monoclinic Ba2CrUS6 (C2/m, #12)
functional: r2SCAN
net magnetization: 0.00 μB/atom

Mn10CuGe5 (I422)
functional: r2SCAN
net magnetization: 0.00 μB/atom

Ba12Sr3In (P4/mmm)
functional: r2SCAN
net magnetization: 0.00 μB/atom

hexagonal Sc4ZnSnN2 (P-6m2, #187)
functional: r2SCAN
net magnetization: 0.00 μB/atom

triclinic C18H32MnN2O8P2 (P-1, #2)
functional: r2SCAN+rVV10
net magnetization: 0.08 μB/atom

triclinic Ni2GaSeS2 (P1, #1)
functional: r2SCAN
net magnetization: 0.00 μB/atom

rhombohedral BaNi2Rh (R-3m, #166)
functional: r2SCAN
net magnetization: 0.00 μB/atom

HgMn3Cl8 (R-3m)
functional: r2SCAN+U+rVV10
net magnetization: 0.00 μB/atom